We ran transition-state theory on r2SCAN+rVV10 on the reaction Ru(tmm)(CO)3 → C7H5O3Ru* + H* (by C-H scission; Ru(tmm)(CO)3 = tricarbonyl(trimethylenemethane)ruthenium) at a full inhibitor layer of C6H6 (bound by C6H6 → C6H6*; 2.5 per nm²) on bare Ru(0001) (1.57 nm² cell, gas at 10 Pa) (remark: not checked against measurements; an inhibitor lifts off the surface, over an unknown barrier; from a constrained structure, not a true saddle; includes a rearrangement of the surface; the inhibitors move aside, over an unknown barrier; the top may be a constrained point on the way into the layer; with estimated vibrations) and found that its Arrhenius activation energy of the surface reaction starting from the adsorbed state at 250 °C is 1.28 eV, its log10 A (s⁻¹), reaction from the adsorbed state, 250 °C is 12.1, its decadic logarithm of the rate coefficient in s⁻¹ for reaction out of the adsorbed state at 250 °C is -0.3, its base-10 logarithm of the reverse rate coefficient in s⁻¹ at 250 °C is -19.1 and its log10 γ (γ = reaction probability per collision) at 250 °C is -13.7.